First-principles data

We ran r2SCAN with spin-orbit coupling on CdGa4Sb4S (R3m) (temperature: 900, doping: 19) and found that its transport effective mass at an electron density of 10¹⁹ cm⁻³ and 900 K is 0.16 m_e, its n-type PF_max (900 K, τ = 10 fs) is 37.2 μW/(cm K²), its best-axis power factor S²σ at optimal electron doping at 900 K for a relaxation time of 10 fs is 42.7 μW/(cm K²), its conductivity mass of holes (p = 10¹⁹ cm⁻³, T = 900 K) is 0.37 m_e, its maximum p-type power factor at 900 K (τ = 10 fs) is 15.6 μW/(cm K²) and its maximum p-type power factor along the best axis at 900 K (τ = 10 fs) is 21.3 μW/(cm K²).